Simulation summary

ordered Al₀.₇₅In₀.₂₅P₀.₅As₀.₂₅Sb₀.₂₅ (P1) by LAK (remark: doubtful: it includes the strain energy of another functional's geometry) → ΔE_mix vs. I4̄ In₄P₂AsSb and I4̄ Al₄P₂AsSb 7.325 meV/atom